Q: What does LC-ωPBE-D3(BJ)/SMD//B3LYP-D4 give for the aqueous cleavage of the Si-H bond of Si(OSiH3)3-H (a cluster model of silicon's native oxide) by HF with acetic acid (associative reaction path, 1 M etchant as a preformed complex, 3 added explicit waters) (remark: this method missed its lab check)?
A: The ΔG$_{RC}$ relative to isolated reactants (T = 25 °C) is 32.2 kJ/mol, the Gibbs energy of activation Δ‡G for TS1 measured from the isolated reactants (formation of the Si-F bond, 25 °C) is 63.6 kJ/mol, the Gibbs free energy of the intermediate (adduct) relative to the separated reactants at 25 °C is 49.8 kJ/mol, the ΔG(TS2, Si–H cleavage + H transfer) vs. separated reactants at 25 °C is 82.7 kJ/mol and the product-complex free energy at 25 °C, referenced to the free reactants is -65.3 kJ/mol.

Task: estimate the DLPNO-CCSD(T)/CBS//B3LYP-D4 plus ωB97M-V/SMD solvation result for HF$_2$⁻-induced Si–C bond scission in Si(OH)F$_2$–CH$_3$ (low-k OSG cluster model) in aqueous solution (3 additional explicit water molecules, 1 M etchant, associative mechanism) (remark: this method missed its lab check).
Answer: ΔG$_{RC}$ relative to isolated reactants (T = 25 °C) 25.1 kJ/mol, Gibbs energy of activation Δ‡G for TS1 measured from the isolated reactants (formation of the Si-F bond, 25 °C) 33.3 kJ/mol, Gibbs free energy at 25 °C of adduct intermediate Int1 referenced to the infinitely separated reactants 16.8 kJ/mol, Gibbs free energy of TS2 (Si–F bond formation with H transfer) relative to the separated reactants at 25 °C 80.1 kJ/mol, G$_{rel}$ of intermediate 2 (adduct, 25 °C, reference: reactants at infinite separation) 78.2 kJ/mol and Gibbs free energy of TS3 (3 H transfers) relative to the separated reactants at 25 °C 88.5 kJ/mol

Q: What does LC-ωPBE-D3(BJ)/SMD//B3LYP-D4 give for Ge–Si bond oxidation in Ge(OH)$_2$F-SiH$_3$ (SiGe model cluster) by aqueous HO$_2$⁻ (3 additional explicit water molecules, 1 M etchant, stepwise oxidation) (remark: this method missed its lab check)?
A: The ΔG$_{RC}$ relative to isolated reactants (T = 25 °C) is -8.0 kJ/mol, the Gibbs free energy at 25 °C of adduct intermediate Int1 referenced to the infinitely separated reactants is -21.4 kJ/mol, the Gibbs energy of the second transition state relative to the separated reactants (Si-O forms and Ge-O breaks, 25 °C) is 15.9 kJ/mol, the Gibbs energy of the second intermediate relative to the separated reactants (with the bond whole, 25 °C) is 5.1 kJ/mol, the free energy of the third transition state (Ge-Si bond breaking) with respect to the isolated reactants at 25 °C is 15.3 kJ/mol and the Gibbs energy of the third intermediate relative to the separated reactants (with the bond broken and nothing in its place, 25 °C) is -46.0 kJ/mol.

Q: What does PBE0-D3(BJ)/SMD//B3LYP-D4 give for In–P bond cleavage in InCl$_2$(H$_2$O)-PH$_2$ (a cluster model of InP) by HF in aqueous solution (3 additional explicit water molecules, 1 M etchant, pathway in which the metal first binds the incoming group) (remark: this method missed its lab check; includes the metal's uptake of water; the metal may hold too few waters)?
A: The ΔG$_{RC}$ relative to isolated reactants (T = 25 °C) is 5.8 kJ/mol, the free energy of TS1 (In–F formation with H transfer) relative to the isolated reactants at 25 °C is 30.4 kJ/mol, the free-energy difference at 25 °C (first intermediate, with the bond intact and a non-water entering group attached to the metal, minus separated reactants) is 10.2 kJ/mol, the Gibbs free energy of the second transition state (H transfer) relative to the separated reactants at 25 °C is 53.4 kJ/mol, the Gibbs free energy change at 25 °C from the separated reactants to the second intermediate, with the bond intact and a new non-water ligand on the metal center is 14.3 kJ/mol and the free energy of the third transition state (In-P bond breaking) with respect to the isolated reactants at 25 °C is 32.0 kJ/mol.

Q: What does ωB97M-V/C-PCM//B3LYP-D4 give for the aqueous oxidation of the Si-H bond of Si(OSiH3)2(SiH3)-H (a cluster model of silicon's native oxide) by H2O2 (3 additional explicit water molecules, 1 M etchant, stepwise oxidation) (remark: this method missed its lab check)?
A: The ΔG$_{RC}$ relative to isolated reactants (T = 25 °C) is 37.1 kJ/mol, the Gibbs free energy of the intermediate (adduct) relative to the separated reactants at 25 °C is 83.9 kJ/mol, the ΔG(25 °C) for separated reactants → TS2 (Si–H and O–O cleavage with H–O formation and H transfer) is 122.3 kJ/mol and the product-complex free energy at 25 °C, referenced to the free reactants is -430.7 kJ/mol.

Q: What does ωB97M-V/C-PCM//B3LYP-D4 give for the ring-opening reaction between aqueous OH⁻ and the strained-SiO$_2$ model compound Si(OH)$_2$O(SiH$_2$O)$_2$ via Si–O scission at Si(OH)$_2$-O (3 additional explicit water molecules, 1 M etchant, associative mechanism) (remark: this method missed its lab check)?
A: The ΔG$_{RC}$ relative to isolated reactants (T = 25 °C) is -21.3 kJ/mol, the ΔG‡(TS1) relative to separated reactants (Si–O formation + 2 H transfers, 25 °C) is 33.6 kJ/mol, the Gibbs free energy of the intermediate (adduct) relative to the separated reactants at 25 °C is -0.8 kJ/mol, the Gibbs free energy change ΔG on going from the separated reactants to the second TS (Si–O scission) at 25 °C is 9.8 kJ/mol and the product-complex free energy at 25 °C, referenced to the free reactants is -35.0 kJ/mol.

Q: What does r2SCAN-D4/SMD//B3LYP-D4 give for the aqueous oxidation of the Si-Si bond of Si(SiH3)F2-SiH3 (a cluster model of silicon) by peracetic acid with HF (1 mol dm⁻³ preassociated etchant, 3 further water molecules treated explicitly, oxidation in more than one elementary step) (remark: this method missed its lab check)?
A: The ΔG$_{RC}$ relative to isolated reactants (T = 25 °C) is 19.1 kJ/mol, the free energy of TS1 (Si–O formation with H transfer) relative to the isolated reactants at 25 °C is 29.4 kJ/mol, the Gibbs free energy of the intermediate (adduct) relative to the separated reactants at 25 °C is 25.0 kJ/mol, the ΔG(25 °C) for separated reactants → TS2 (Si–Si and O–O cleavage with Si–O formation and H transfer) is 22.9 kJ/mol and the product-complex free energy at 25 °C, referenced to the free reactants is -528.2 kJ/mol.

Task: estimate the ωB97M-V/SMD//B3LYP-D4 result for the aqueous cleavage of the Si-Ge bond of Si(OSiH3)(GeH3)2-GeH3 (a cluster model of SiGe under its native oxide) by HF2⁻ (3 further explicit waters, etchant at 1 mol/L, associative path) (remark: this method missed its lab check).
Answer: ΔG$_{RC}$ relative to isolated reactants (T = 25 °C) 33.5 kJ/mol, ΔG‡(TS1) relative to separated reactants (Si–F formation + 2 H transfers, 25 °C) 47.5 kJ/mol, Gibbs free energy at 25 °C of adduct intermediate Int1 referenced to the infinitely separated reactants 40.4 kJ/mol, ΔG(separated reactants → Int2) at 25 °C, with the bond cleaved and a new substituent on the central atom 47.3 kJ/mol, ΔG(25 °C) for separated reactants → TS3 (H transfer accompanying Si–F formation) 52.7 kJ/mol and free energy of the third intermediate, with the bond cleaved and a new group attached to the centre, with respect to the isolated reactants at 25 °C 48.8 kJ/mol